At the sX-LDA level, the MoRb2O2S2 (001) surface (C2/c) (slab thickness = 4.2 Å) shows a VBM depth below vacuum of 6.1 eV.

According to HSE06, the MgBaS2 (100) surface (Pnma) (slab thickness = 3.6 Å) has a VBM depth below vacuum of 5.3 eV.

According to HSE06, the Ag2Cs3Cl3Br2 (100) surface (I4/mmm) (slab thickness = 5.1 Å) has a VBM depth below vacuum of 6.2 eV.

At the HISS+SOC level, the BiLi9Sb2 (001) surface (Immm) (slab thickness = 6.9 Å) shows a VBM depth below vacuum of 4.1 eV.

At the HISS level, the (100) surface of Cd5Se3Te2 (I-4m2) (4.4 Å film) shows a VBM depth below vacuum of 6.2 eV.

At the HSE06 level, the Zr2Y2O7 (010) surface (C2/m) (slab thickness = 9.4 Å) shows a VBM depth below vacuum of 6.8 eV.

According to LDA, an atomically thin sheet of Sn2SSe (Pmc2_1) (1-layer-thick film) has a VBM depth below vacuum of 4.8 eV.

According to r2SCAN, the Sn2BaTe3 (010) surface (P-1) (slab thickness = 7.0 Å) has a VBM depth below vacuum of 5.2 eV.

At the rev-vdW-DF2 level, the (110) surface of Sr2CaBN3 (P4/mmm) (7.8 Å film) shows a VBM depth below vacuum of 3.0 eV.

At the LDA+SOC level, an atomically thin sheet of CdPSe2S (C2/m) (2 monolayers) shows a VBM depth below vacuum of 5.9 eV.

According to r2SCAN, a sheet of h-BN (P63/mmc) (5 layers) has a VBM depth below vacuum of 6.1 eV.

At the HSE06+D3(BJ) level, a sheet of Hf3Ti2S5Se5 (Cm) (1 layer) shows a VBM depth below vacuum of 6.1 eV.

At the PBEsol level, the (010) surface of Sr2PbSnO6 (P21/c) (11.8 Å film) shows a VBM depth below vacuum of 6.1 eV.

At the HSE06 level, a (100) film of AgZn2GaS4 (about 11 Å thick ({110} on the underlying tetragonal axes), with Se for the outermost S) shows a VBM depth below vacuum of 6.4 eV.

At the N12-SX level, the (001) surface of Mg4VO5 (I4/m) (4.2 Å film) (remark: not the ground state) shows a VBM depth below vacuum of 2.6 eV.

According to r2SCAN+D3(BJ)+SOC, an atomically thin sheet of 1T-VBr2 (1-layer-thick film) (remark: not the ground state) has a VBM depth below vacuum of 5.3 eV.